compound, symmetry, functional, result
rhombohedral KSn₂(AsO₄)₃, R3̄c, r2SCAN shifted to the HSE06 gap, direct optical absorption onset E_onset at 1 μm⁻¹ 5.24 eV; calculated absorption onset relative to the band gap 1.07 eV; direct optical absorption onset E_onset at 10 μm⁻¹ 5.84 eV; 589 nm absorption coefficient due to k-conserving transitions 0.00 per μm; η_max of an ideal 0.5 μm thick solar cell (direct transitions only) 0.0 %
triclinic Na₂Cu₂Si₄O₁₁·2H₂O, P1̄, r²SCAN, elastic tensor component C11 171 GPa; elastic tensor component C12 38.2 GPa; elastic tensor component C13 50.8 GPa; elastic tensor component C22 156 GPa; elastic tensor component C23 37.5 GPa; elastic tensor component C33 99.3 GPa
tetragonal Sc-Cu-Ag compound Sc₃CuAg₂, P4/mmm, r²SCAN, rigidity modulus 37.8 GPa; Young modulus 99.6 GPa; Poisson coefficient 0.32; D_calc 6.06 g/cm³; bulk modulus 91.1 GPa; universal elastic anisotropy index 0.48
CaScAu2, P4/mmm, r²SCAN, "ε″ (interband, 3 eV) 7.7; ε″ (interband, 5 eV) 4.8"